Be-doped tetragonal (P42/nmc) ZrO2 with Be on 3.12% of cation sites and compensating vacancies on 1.56% of O sites, lattice-matched to the polar phase's (001) plane under -2% biaxial strain, own minimum-energy orientation, cation disorder from a single Zr31BeO63 SQS by LDA (remark: the same calculation in r2SCAN+rVV10 missed its lab check) => energy relative to the polar orthorhombic Pca2_1 film -45.2 meV per formula unit